Computed values

HSE06 predicts that wurtzite Al0.75Sc0.25N with compensating vacancies on 4.17% of the cation sites and compensating vacancies on 4.17% of the N sites (stress-free, one quasi-random Al34Sc12N46 cell) (remark: this method missed its lab check) has a calculated E_gap (counting any defect levels) of 2.87 eV.
HSE06 on r²SCAN+rVV10 geometries predicts that Ba-doped polar orthorhombic HfO₂ (Pca2₁) with Ba on 3.12% of cation sites and charge-compensating vacancies on 1.56% of O sites ((001) film, in-plane biaxial strain -2%, a single quasi-random Hf₃₁BaO₆₃ configuration) (remark: not checked against measurements) has a calculated E_gap (counting any defect levels) of 5.67 eV.
r2SCAN predicts that non-polar orthorhombic (Pbcn) HfO2 with N on 3.12% of the anion sites and compensating vacancies on 1.56% of the O sites (fully relaxed Hf₃₂O₆₁N₂ supercell) (remark: not checked against measurements) has a calculated E_gap (counting any defect levels) of 3.59 eV.
HSE06 on r²SCAN+rVV10 geometries predicts that wurtzite AlN with Lu on 8.33% of the cation sites ((0001) film at +3% biaxial strain, one quasi-random Al44Lu4N48 cell, lowest unconstrained path found for polarization reversal in 48 formula units) has a calculated E_gap (at the transition state) of 4.31 eV.